r²SCAN+rVV10 predicts that a substrate-free alpha-Ga2O3 film (R-3c corundum) with (11-20) orientation and 6 layers of cations (indexed on a 5.0 × 5.0 × 13.4 Å cell, with 4 H2O taken up on each face per 39 Å² cell) (remark: not checked against measurements; some molecules are loosely bound and turn easily; sensitive to the arrangement of H) has a mean bond length of oxygen with 4 cation neighbours on the face of higher vacuum level E_vac of 1.99 Å, a mean Bader charge qB of oxygen with 4 cation neighbours at the face where the vacuum level is higher of -1.32 e, an average bond length d of OH with 1 cation neighbor on the higher-vacuum-level side of 1.88 Å, a ⟨q_Bader⟩ for OH coordinated by 1 cation on the higher-E_vac surface of -0.67 e, an average bond length of OH bonded to 2 cations on the surface with the higher vacuum level of 1.94 Å and a mean net charge per OH from Bader analysis (bound to 2 cations, higher-vacuum-level face) of -0.66 e. PBEsol ΔSCF on r²SCAN+rVV10 geometries gives an O atom (bonded to 2 Si of the surface) of reacted N2O (split into N2 (with no bond to the surface) and O (on Si)) on Si(100)-(2×1), with one Cl on each dimer atom (coverage 0.85 per nm²) (remark: other products may be lower) an O 1s core ionization energy (relative to the vacuum level of the surface with no adsorbate, calibrated using one experimental peak) of 537.03 eV. RPBE on rescaled r²SCAN geometries predicts that a suspended (100)-oriented film, 1.29 nm in thickness, of NiAl (space group Pm-3m) (9 atomic layers, both faces Al-terminated, 300 K, current along [011]) (remark: not checked against measurements) has a ballistic conductance per unit width of 16.3 G₀/nm, an area-normalized ballistic conductance of 0.963 ×10¹⁵ S/m², an area-normalized ballistic conductance relative to bulk of 0.966 and a (σ/τ)/(σ/τ)_bulk at equal constant τ of 0.947. DLPNO-CCSD(T)/CBS//B3LYP-D4 plus ωB97M-V/SMD solvation predicts that the aqueous reaction H2O2 + GeH(GeH3)2(SiH3) → H2O + GeH(GeH3)2(OSiH3) (undissociated molecules at 1 mol/L in pure water, no explicit solvent) (remark: checked against only a few measurements) has a Gibbs free energy of reaction at 25 °C of -420.2 kJ mol⁻¹. LAK on r²SCAN geometries predicts that a Zn atom (bonded to 4 O at 1.91 to 2.08 Å) (the higher in coupling of 2 such) in amorphous InZnO_x (In/Zn = 1/2) (defect-free, quenched sample 2) (remark: such values missed their lab check; a learned potential made the glass) has a C_Q(⁶⁷Zn) of 23.0 MHz. HSE06 hybrid DFT predicts that an In dangling bond with two As and one O back bonds near the interface between Al2O3 and In-terminated InAs(001) (0.7 Å into the InAs from interface 2, the lower cation-terminated (001) face of InAs against Al2O3, total charge 0, reaction: In• + H2 → In-H + H) (remark: one path at one site in one model; the released atom ends up bonded, not free; not checked against measurements) has a transition-state energy relative to the isolated neutral dangling bond and gas-phase H2 of 2.19 eV, an EFS relative to neutral DB + H2(g) of 2.10 eV and a reaction energy referenced to isolated reactants, with the products fully separated of 2.15 eV. RPBE predicts that the Ni vacancy on Al/Ni-terminated D513 Ni2Al3(01-11) (ideal cut, lowest-energy termination) (remark: not checked against measurements; this ideal face wouldn't be stable in equilibrium) has an effective formation energy, measured from the perfectly stoichiometric bulk crystal at 300 °C of 0.17 eV. RPBE//rev-vdW-DF2 gives the reaction PF2* → PF* + F* on Ir(111) (remark: not checked against measurements) a ΔE_rxn (species adsorbed separately) of 0.62 eV. PBEsol ΔSCF on r²SCAN+rVV10 geometries predicts that an O atom (bonded to Mo; accepting an H bond from N; one of 2 alike) of intact adsorbed MoO2Cl2 on AlN(0001), with NH2 on three in four of the top Al atoms and NH3 on the rest (coverage 1.00 per nm²) (remark: its lab check passed, but had no case like this; the slab has an unscreened polarization field; the slab's own field lowers the top's lines by roughly 0.55 eV against the substrate's; less sure, as electrons probably drifted into a level that the hole pulls down) has an O 1s core ionization energy (relative to the vacuum level of the surface with no adsorbate, calibrated using one experimental peak) of 535.27 eV. transition-state theory on optB88-vdW//r²SCAN+rVV10 predicts that RuO4 adsorbed on a full inhibitor layer of 2,2,6,6-tetramethyl-3,5-heptanedione (enol) (bound by Hthd → C11H19O2* + ½ H2; 1.3 per nm²) on bare Cu(111) slab (1.48 nm² cell, gas at 10 Pa) (remark: not checked against measurements; the inhibitors move aside, over an unknown barrier; with estimated vibrations) has a log10 θeq of the intact molecule at 250 °C, neglecting reactions of 0.0. transition-state theory on RPBE//r²SCAN+rVV10 predicts that the reaction O-MoCl4* + Si2H6 → O-MoHCl3* + SiH2(SiH3)Cl (ligand swap with a co-reactant; following O-H* + MoCl5 → O-MoCl4* + HCl; the grafted Mo is bonded to one O of the surface) on α-cristobalite SiO2(101) with 4.9 single silanols per nm² (1.63 nm² cell) (remark: not checked against measurements) has a log10 of the reaction rate per free site in s⁻¹ from the gas at 1 Torr and 100 °C of -13.8, a log10 of the reaction rate per free site in s⁻¹ from the gas at 1 Torr and 200 °C of -10.6, a log10 of the reaction rate per free site in s⁻¹ from the gas at 1 Torr and 300 °C of -8.5 and a log10 of the reaction rate per free site in s⁻¹ from the gas at 1 Torr and 400 °C of -7.0. PBEsol (partly with r²SCAN force constants) + T-matrix and Boltzmann transport predicts that substitutional ruthenium on the silicon site (RuSi) in 3C-SiC (space group F-43m) (neutral) (remark: the same calculation in r2SCAN missed its lab check; may not be converged in the phonon mesh; from a small supercell, whose images affect the defect strongly) has a κL at 300 K with 1 × 10¹⁷ defects/cm³ of 478 W/m-K, a lattice component of the thermal conductivity at 300 K with 1 × 10¹⁸ defects per cm³ of 451 W/m-K, a κph (T = 300 K, n_def = 1 × 10¹⁹ cm⁻³) of 365 W/m-K and a kph (300 K, defect conc. 1e20 cm⁻³) of 202 W/m-K. DD-r²SCAN + one-dimensional multiphonon theory with HSE06 coupling predicts that substitutional sulfur on the oxygen site (SO) in monoclinic HfO2 (on the O site with 3 Hf neighbours at a mean 2.08 Å, net spin 0 μB at charge +8 and 1 μB at charge +7) (remark: it has rearranged away from the named sites; the same atoms are lower as another defect; one charge is never the lowest (negative U); an unsure charge correction; the carrier changes its orbital on the way; one vibration describes it poorly; from an extrapolated curve; near or past the s-wave limit, so it only shows fast capture; such values missed their lab check badly, and real capture can be far faster) has an electron trapping cross-section at 300 K, direct multiphonon mechanism, trap charge +8 before capture of 2.8e-13 cm². rev-vdW-DF2 predicts that CH3CH2CO(ads) on Co(0001) has a net adsorbate charge (Bader partitioning of the electron density) of -0.58 e, a ΔΦ upon adsorption (1 adsorbate per 0.85 nm²) of -0.56 eV and a largest harmonic frequency of the adsorbed species of 3026 cm^-1. HSE06 (partly with r²SCAN force constants) + T-matrix and Boltzmann transport predicts that aluminum vacancies in α-Al2O3 (space group R-3c) (charge -3, no free-carrier scattering, 1e20 defects/cm³) (remark: the same calculation in r2SCAN missed its lab check on dopants that give free carriers; the defect's scattering is probably a little low; the change in the bonds probably reaches beyond the atoms calculated; a lower structure may have been missed; this charge state may not be the stable one) has an average inverse phonon lifetime due to defects at 2 THz of 1.3 ns⁻¹, an average inverse phonon lifetime due to defects at 3 THz of 6.5 ns⁻¹, an average inverse phonon lifetime due to defects at 4 THz of 22 ns⁻¹, an average inverse phonon lifetime due to defects at 6 THz of 170 ns⁻¹, an average inverse phonon lifetime due to defects at 8 THz of 190 ns⁻¹ and an average inverse phonon lifetime due to defects at 12 THz of 230 ns⁻¹. LC-ωPBE-D3(BJ)/SMD//B3LYP-D4 with no outer waters and a literature proton hydration energy gives [WO2(C4H4O6)(OH)]⁻ + H2O = [WO2(C4H3O6)(OH)(H2O)]²⁻ + H⁺ (aqueous) (ligand, in any protonation state: L-tartrate) (remark: the same calculation in ωB97M-V/SMD missed its lab check; the method's mean absolute error on like measurements is 4.1 log units) an acidity constant pK_a at 25 °C of 4.6. r²SCAN+rVV10 gives the reaction 1/2 H2(g) → H(surface) on initially bare Ni(110), after adsorbing 1.5 H per nm² (0.68 nm² cell) (remark: this method missed its lab check; its electronic state is in doubt) a mean ΔE_rxn from zero up to this coverage of -0.48 eV. LDA on r²SCAN+rVV10 geometries gives a vacuum-separated Hf0.5Zr0.5O2 (101) slab containing 2 cation planes and constructed from the tetragonal structure (space group P42/nmc) (indexed on a 3.6 × 3.6 × 5.2 Å cell, Hf and Zr in alternate planes, in-plane lattice relaxed, with areas as cut, bare) (remark: not checked against measurements; the film left that phase as it relaxed, and what it became depends on the search) a surface excess energy per unit area relative to the parent crystal, averaged over both sides of 0.937 J/m2, an energy difference E − Em (m: bulk monoclinic P21/c phase) of 744.0 meV per cation and an absolute vacuum-level difference between the two surfaces of 0.00 eV. RPBE predicts that S at the Ir/TaN coincidence phase boundary, (111) plane of Ir against the Ta-terminated (0001) plane of WC-type TaN (one solute atom per 1.02 nm², matched at 16:13 surface cells, rotated by 13.9°, TaN strained by 2.7% and 2.7%) (remark: the same calculation in r2SCAN missed its lab check; an idealized interface, with no sites tried inside the TaN; the conductor would break within itself first) has a solute-induced change in the work of separation per solute atom in the Rice-Wang model, solute on the TaN side after fracture (negative = embrittling) of -5.40 eV. r2SCAN meta-GGA predicts that Td-NbIrTe4 (space group Pmn21) (r2SCAN structure, axes a < b < c) (remark: without dispersion, so weakly bound layers or chains may lie too far apart; its Fermi surface is small, so slight doping could change this greatly) has a ρ₀λ product along a (constant mean free path approximation) of 79.5 ×10⁻¹⁶ Ω m², a ρλ along the b axis at constant λ of 645 ×10⁻¹⁶ Ω m², a resistivity–mean free path product for transport along c, constant-λ approximation of 269 ×10⁻¹⁶ Ω m² and a resistivity-mean free path product ρλ in the constant-λ approximation (from the orientationally averaged conductivity) of 168 ×10⁻¹⁶ Ω m². HSE06 on r²SCAN geometries predicts that a Ga atom (bonded to 4 O at 1.84 to 1.89 Å) (the higher in coupling of 2 such) in amorphous InGaO_x (In/Ga = 1/1) (defect-free, quenched sample 4) (remark: such values missed their lab check; a learned potential made the glass) has a ⁷¹Ga QCC (C_Q) of 14.9 MHz. r2SCAN meta-GGA predicts that an O atom (bonded to 3 Ga; 3.26 Å from the defect) at an O vacancy holding one H (charge -1; as H on metal; the missing O was bonded to 1 In and 3 Ga; nearest metals Ga at 1.5 Å, Ga at 2.1 Å, Ga at 2.1 Å, In at 2.3 Å and In at 3.5 Å) in amorphous In-Ga oxide (In:Ga = 1:5) (remark: not checked against measurements; a learned potential made the glass; metals trap two of the electrons, and in HSE06 such forms are almost never as stable as charge +1; without the cell's charged background, about 0.2 eV higher per unit of positive charge; with the core hole its sign may differ) has an initial-state ΔBE(O 1s) vs. the O mean in the defect-free film of -0.14 eV and an initial-state oxygen 1s core-electron binding energy minus that of the same atom without the defect of -0.25 eV. HSE06 on r²SCAN geometries predicts that LiTaO3 (space group R3c) (LiNbO3-type structure, in tension along [10-10], other stresses relaxed) (remark: the same calculation in r2SCAN missed its lab check) has an ideal tensile strength estimated at the r2SCAN peak strain of 12.3 GPa. HSE06 hybrid DFT gives substitutional iron on the indium site (FeIn) in bixbyite In2O3 (charge +2, spin 3/2, on the In site with 6 O at a mean 2.18 Å, about S6 symmetry, nucleus: O with 4 In at 2.10 to 2.27 Å, 4.04 Å from the atom with the most spin, mean of 6 alike) a smallest-magnitude principal value of the ¹⁷O hyperfine tensor of -0.50 MHz, a ¹⁷O HFC principal value Aii (second largest in magnitude) of -1.14 MHz, a largest-magnitude principal value of the ¹⁷O hyperfine tensor of -2.08 MHz and a core correction A1c to the ¹⁷O Fermi-contact hyperfine coupling of 0.42 MHz. r2SCAN meta-GGA gives an O atom (bonded to 2 Ga and 2 Zn; 3.25 Å from the defect) at an O vacancy (charge 0; the missing O was bonded to 2 In and 2 Zn; nearest metals Zn at 1.6 Å, Zn at 1.9 Å, In at 2.1 Å, In at 2.5 Å and Ga at 3.4 Å) in a-In–Ga–Zn–O with cation ratio In:Ga:Zn = 2:1:1 (remark: such values missed their lab check; a learned potential made the glass) a nuclear quadrupole coupling constant C_Q of ¹⁷O of 1.86 MHz and an electric-field-gradient (EFG) asymmetry η of 0.62. r²SCAN+rVV10 predicts that the reaction [C2H5O]* + HfCl4 → Cl* + [C2H5O]HfCl3 at a full inhibitor layer of ethanol (bound by EtOH → C2H5O* + H*; 5.1 per nm²) on bare C54-TiSi2(001) slab (1.57 nm² cell) (remark: the slab has a lower form) has a QTAIM charge of the reacting Si atom at the transition state of 0.47 e, a QTAIM charge of the reacting O atom at the transition state of -1.22 e, a QTAIM charge of the reacting Hf atom at the transition state of 2.48 e and a QTAIM charge of the reacting Cl atom at the transition state of -0.74 e. LAK on r²SCAN geometries predicts that an O atom (neighbours Zn at 2.04 Å (which has 4 O), In at 2.09 Å (4 O), In at 2.21 Å (6 O), In at 2.26 Å (6 O); 3.61 Å from the defect) at an O vacancy (charge +1; the missing O was bonded to 2 In and 1 Zn; nearest metals In at 2.0 Å, Zn at 2.1 Å, In at 2.2 Å, In at 3.1 Å and In at 3.3 Å) in amorphous In-Zn oxide (In:Zn = 1:1) (remark: a learned potential made the glass; it may ionize in a larger cell; this form is never the stable one in HSE06) has a s contribution to the local spin moment in the PAW sphere of 0.003 electrons and a p-orbital spin population in the atom's PAW sphere of 0.040 electrons. RPBE predicts that interstitial N in MnP-type NiSi (space group Pnma) (in the lowest form on its migration path) (remark: a rival form or path lies close; not checked against measurements) has a defect relaxation volume of 9.2 Å^3. CCSD(T)//ωB97X-D3(BJ) gives dissociative electron attachment to gas-phase Nb(NH2)3 producing Nb(NH2)2⁻ and NH2 (remark: not checked against measurements; spin-contaminated) a thermochemical onset at 0 K of 3.39 eV. scalar-relativistic r²SCAN gives the carbon–sulfur neutral-atom pair in isolation (lowest electronic state found, classical scattering by the repulsive part of the potential, C striking S at rest, by laboratory energy) (remark: not checked against measurements) a nuclear stopping cross-section εn at an incident energy of 137 eV of 107 eV Å², a nuclear stopping cross-section εn at an incident energy of 412 eV of 164 eV Å² and a nuclear stopping cross-section εn at an incident energy of 1375 eV of 222 eV Å². PBE0-D3(BJ) predicts that the gas-phase reaction CH3CH(CH3)NCCH2 → CH3CHCH3 + CH2CN (remark: not checked against measurements) has a ΔHr(T = 298 K) of 223.2 kJ mol⁻¹ and a ΔS_reaction (T = 298 K, P = 1 bar) of 191 J/(mol K). harmonic transition-state theory on RPBE//rev-vdW-DF2 gives decomposition of surface-bound Rh(cyclo-CH2CHCHCHCHCH) to adsorbed Rh and adsorbed cyclo-CH2CHCHCHCHCH on rhodium (211) a log₁₀ of the forward rate constant kf (s⁻¹) at 200 °C of 6.4, a log₁₀ of the forward rate constant kf (s⁻¹) at 300 °C of 7.5, a log₁₀ of the forward rate constant kf (s⁻¹) at 400 °C of 8.3 and a log10 of the reverse reaction rate per site in s⁻¹ at unit coverages and 300 °C of 8.2.